Simulation summary

1. Cu2SiSe2S (Cmc21): r2SCAN's bands fitted to HSE06's (with spin-orbit coupling) band-gap energy of the bands employed, from HSE06 with spin-orbit coupling (SOC) 1.87 eV